First-principles data

[r2SCAN] dicopper telluride (C2/m): E_f = -0.06 eV atom⁻¹ [lab value: Cu2Te (phase not stated): formation enthalpy = -41.8 kJ/mol (298.15 K)]
[PBE] half-Heusler ZrIrAs (F-43m): net magnetic moment μ = 0.00 Bohr magnetons per atom
[r2SCANh] rhombohedral LaGaO3 (R-3c): net magnetic moment μ = 0.00 Bohr magnetons per atom
[r2SCAN] Ge3LiMn8 (I-4m2): average volume per atom = 13.8 Å³ per atom
[PBEsol] AlCCrMn (P6_3mc): density ρ = 5.62 g/cm³, total density of states (TDOS) at EF = 0.60 per eV per atom
[PBE] K2SnP2 (Ibam): average volume per atom = 32.3 Å³ per atom
[r2SCAN+rVV10] Al2SnTe4 (P4/nbm): net magnetic moment μ = 0.00 Bohr magnetons per atom
[r2SCAN+U] BiFeO6Sr2 (R3) (remark: the magnetic order is undecided): maximum on-site magnetic moment = 3.86 Bohr magnetons, magnetisation μ0M = 0.34 T, energy gain of the FM state over the most stable alternative spin configuration = 0.0 meV per magnetic atom
[r2SCAN+rVV10 with independent particles and HSE06's gap, at long wavelengths] ZrSnSe3 (Pnma), gap: HSE06, wavelength: 589, thickness: 500: zero-frequency IPA refractive index n(0) = 3.17, IPA birefringence Δn(0) in the static limit = 0.145
[an optimally tuned hybrid with spin-orbit coupling] F13K5Th2 (Amm2): calculated bandgap = 11.19 eV
[PBEsol] CoNbSi (Pnma): net magnetic moment μ = 0.00 Bohr magnetons per atom
[PBE] BIrZn (Fdd2): density ρ = 11.75 g/cm³, energy above the lowest-energy combination of other phases = 128 meV/atom, atomisation energy per atom = 5.04 eV atom⁻¹, total density of states (TDOS) at EF = 0.26 per eV per atom